Within r²SCAN with HSE06's shift, boron-carbon glass (5 at.% B and 95 at.% C, 3.159 g/cc) (remark: a learned potential made the glass; this method failed a lab check: refractive index) is found to have an index of refraction at 633 nm of 2.958.